First-principles data

KMnF3, (100) film, about 9 Å thick, with Br for the outermost F; DFT-r2SCAN; EA 3.5 eV
Na2Li2PbSb2 (sodium lithium lead antimonide), (10-11) slab, about 8 Å thick (on the ordered crystal's own axes); HSEsol; EA 3.2 eV
HgLi2Se4Si [I-42m], (100) surface plane, 11.4 Å film; DFT (LDA); EA 3.8 eV
InGa4Sb5 [Imm2], (100) surface, 8.8 Å film; DFT-r2SCAN; EA 3.9 eV
BaPdS2 (barium palladium sulfide) [Cmcm], (110) surface plane, 11.3 Å film; DFT-PBEsol; EA 2.9 eV
RbLiWO4 [I-4], (100) surface, 11.5 Å film; r²SCAN+D3(BJ); EA 1.9 eV
Pt3Se4Te2 [Cm], two-dimensional (2D) nanosheet, 2 layers; vdW-DF3-opt2 (remark: doubtful); EA 4.4 eV
BaMgS2 (barium magnesium sulfide) [Pmmn], (100) surface plane, 12.5 Å film; r²SCAN+D4+SOC; EA 1.8 eV
Sr2HfTe4 (strontium hafnium telluride) [Pbam], (010) surface plane, 6.6 Å film; N12-SX; EA 3.3 eV
Al2SSi [I-42d], (110) surface plane, 7.8 Å film; HISS; EA 4.2 eV
KLiS (potassium lithium sulfide) [P4/nmm], (100) surface plane, 8.5 Å film; HISS; EA 1.2 eV
SrO3 (strontium oxide) [Aea2], (010) surface plane, 12.9 Å film; optB88-vdW; EA 2.0 eV
Rb2AgCl7 (rubidium silver chloride) [C2/m], (100) surface plane, 10.0 Å film; DFT-PBEsol; EA 5.2 eV
Hg2STe3Zn2 [Cm], (010) surface plane, 6.5 Å film; DFT-r2SCAN; EA 3.9 eV
Ag2BaGeS4 [I222], (001) surface plane, 11.9 Å film; PBEsol+D3(BJ); EA 4.0 eV
As3B2In2P [Cm], (010) surface plane, 7.5 Å film; DFT-PBEsol; EA 4.2 eV